First-principles data

HSE06 hybrid DFT run on Sc2In3AlN6 [Pmm2], neutral Sc-on-In antisite (site 3 of 3), 48-atom cell, from the pure elements (remark: doubtful: it includes the strain energy of another functional's geometry) finished: defect formation energy = -4.9 eV
HSE06 hybrid DFT run on BaCaBiBr [R-3m], neutral Br vacancy, 32-atom cell, from the pure elements (remark: doubtful: it includes the strain energy of another functional's geometry) finished: defect formation energy = 4.2 eV
SevenNet-l3i5 (machine-learned potential) run on Au₄Al [#87], neutral Al antisite on the Au site (AlAu), 25-site supercell, μ_Au at the Au-rich limit finished: defect formation energy = 0.6 eV
DFT-LDA run on YRhAu₂ [#123], neutral Au vacancy (VAu), 32 atoms per supercell, pure elements as reference (remark: doubtful: it includes the strain energy of another functional's geometry) finished: defect formation energy = 1.9 eV
MACE-MPA-0 (machine-learned potential) run on TaNbNi [#69], neutral Ta vacancy (VTa), 36 atoms per supercell, pure elements as reference finished: defect formation energy = 3.1 eV
HSE06 hybrid DFT run on YZrAs [#139], neutral native Y interstitial (Yᵢ), 30 atoms per supercell, pure elements as reference (remark: doubtful: it includes the strain energy of another functional's geometry) finished: defect formation energy = 5.0 eV
r2SCAN meta-GGA run on TaPd9Zn2 [P4/mmm], neutral Pd vacancy (site 1 of 4), 48-atom cell, from the pure elements finished: defect formation energy = 1.8 eV
r2SCAN meta-GGA run on Ca₂MnSbO₆ [#12], neutral Ca antisite on the Sb site (CaSb), 40 atoms per supercell, pure elements as reference (remark: not the ground state; doubtful) finished: defect formation energy = -1.3 eV
DFT-LDA run on InAlO₃ [#146], neutral In vacancy (VIn) (3-fold site), 40 atoms per supercell, pure elements as reference (remark: doubtful: it includes the strain energy of another functional's geometry) finished: defect formation energy = 8.0 eV
HSE06 hybrid DFT run on ZnCr₂Te₄ [#227], neutral native Zn interstitial (Znᵢ), 28 atoms per supercell, pure elements as reference (remark: doubtful: it includes the strain energy of another functional's geometry) finished: defect formation energy = 1.3 eV
optB88-vdW run on Zr2Nb2C3 [R-3m], neutral Nb-on-Zr antisite, 28-atom cell, from the pure elements (remark: doubtful: it includes the strain energy of another functional's geometry) finished: defect formation energy = 0.4 eV
r2SCAN meta-GGA run on ScGaN₂ [#12], neutral Ga vacancy (VGa), 32 atoms per supercell, pure elements as reference finished: defect formation energy = 5.5 eV
r2SCAN+SOC run on Sr₂AgGa [#11], neutral Sr vacancy (VSr) (next to 4 Ag and 3 Ga), 32 atoms per supercell, pure elements as reference (remark: doubtful: it includes the strain energy of another functional's geometry) finished: defect formation energy = 2.0 eV
MACE-MPA-0 (machine-learned potential) run on Pd₅S₂ [#2], neutral Pd vacancy (VPd) (4-fold site), 28-site supercell, μ_S at the S-rich limit finished: defect formation energy = -0.1 eV
DFT (PBEsol) run on Rh₂PtNiAl₄ [#166], neutral Pt antisite on the Al site (PtAl) (next to 6 Al, 1 Ni, 3 Pt and 4 Rh), 32 atoms per supercell, pure elements as reference finished: defect formation energy = 1.7 eV
PET-OMat-S (machine-learned potential) run on LaYGaAl [#216], neutral Y vacancy (VY), 32 atoms per supercell, pure elements as reference finished: defect formation energy = 2.0 eV
r2SCAN meta-GGA run on Hf₅Cu₃ [#123], neutral Cu vacancy (VCu) (13-fold site), 32-site supercell, μ_Hf at the Hf-rich limit finished: defect formation energy = 1.1 eV
HSE06 hybrid DFT run on KTaO₃ [#65], neutral Ta vacancy (VTa), 40 atoms per supercell, pure elements as reference (remark: doubtful: it includes the strain energy of another functional's geometry) finished: defect formation energy = 14.5 eV
OFR2 run on Ta3W2 [I4/mmm], neutral H interstitial, 25-atom cell, W-rich (remark: doubtful: it includes the strain energy of another functional's geometry) finished: defect formation energy = -0.4 eV
vdW-DF2 run on WSSe [#62], neutral S vacancy (VS), 24 atoms per supercell, pure elements as reference (remark: doubtful: it includes the strain energy of another functional's geometry) finished: defect formation energy = 2.7 eV
PET-OMat-S (machine-learned potential) run on TaW₂MoS₈ [#1], neutral S antisite on the W site (SW) (site 1 of 2), 24 atoms per supercell, pure elements as reference (remark: doubtful: it includes the strain energy of another functional's geometry) finished: defect formation energy = 5.2 eV
DFT (PBEsol) run on Mg₃Y₃PdAuCu [#143], neutral native Y interstitial (Yᵢ), 27 atoms per supercell, pure elements as reference (remark: doubtful: a label or description may not fit the structure that was computed) finished: defect formation energy = 2.9 eV
DFT (PBEsol) run on CoNi₄ [#166], neutral Ni vacancy (VNi) (next to 3 Co and 9 Ni), 35-site supercell, μ_Co at the Co-rich limit finished: defect formation energy = 1.8 eV
DFT-LDA run on Pb₂HgS₂I₂ [#12], neutral Pb antisite on the Hg site (PbHg), 35 atoms per supercell, pure elements as reference (remark: doubtful: it includes the strain energy of another functional's geometry) finished: defect formation energy = -0.1 eV
DFT (PBEsol) run on AlTiTaO₆ [#102], neutral Ta antisite on the Al site (TaAl), 36 atoms per supercell, pure elements as reference (remark: doubtful: the cell isn't fully relaxed) finished: defect formation energy = 1.8 eV
PET-OMat-S (machine-learned potential) run on Pt₃Pd₁₃ [#38], neutral Pd vacancy (VPd) (site 7 of 7), 32-site supercell, μ_Pt at the Pt-rich limit finished: defect formation energy = 1.0 eV
PET-MAD-S 1.6 (machine-learned potential) run on Sr₂AgCu₃P₄ [#115], neutral Cu vacancy (VCu) (5-fold site), 30 atoms per supercell, pure elements as reference finished: defect formation energy = 0.9 eV
r2SCAN+rVV10 run on SnGeTe₂ [#43], neutral Ge vacancy (VGe), 32 atoms per supercell, pure elements as reference (remark: doubtful: it includes the strain energy of another functional's geometry) finished: defect formation energy = 0.5 eV
WC run on Mg4AlNbO8 [F-43m], neutral Mg vacancy, 56-atom cell, from the pure elements (remark: doubtful: it includes the strain energy of another functional's geometry) finished: defect formation energy = 8.4 eV
MS-PBEl run on Zr₃PtCu₂Al₃ [#157], neutral Cu vacancy (VCu), 27 atoms per supercell, pure elements as reference (remark: doubtful: it includes the strain energy of another functional's geometry) finished: defect formation energy = 2.2 eV
HSE06 hybrid DFT run on IrCo6Ni [P-6m2], neutral Co vacancy (site 2 of 2), 24-atom cell, from the pure elements (remark: doubtful: it includes the strain energy of another functional's geometry) finished: defect formation energy = 0.5 eV
r2SCAN+D3(BJ) run on B₂PSb [#160], neutral Sb vacancy (VSb) (site 1 of 2), 32 atoms per supercell, pure elements as reference finished: defect formation energy = 4.3 eV